We ran PBEsol on tetragonal ZrHf₃O₈ (space group P4̄m2) ((100)-plane biaxial strain: -0.75%) and found that its mean atomic volume is 11 Å^3/atom.
We ran PBEsol on hexagonal LiRbTe (space group P6̄m2) and found that its mean atomic volume is 33 Å^3/atom.
When orthorhombic AlAg₄ (space group Immm) is calculated with PET-OMAD-S (machine-learned potential), the mean atomic volume is 16 Å^3/atom.
When tetragonal RuNb₅ (space group P4/mmm) (+1.6% [100] uniaxial strain) is calculated with HSE06, the mean atomic volume is 17 Å^3/atom.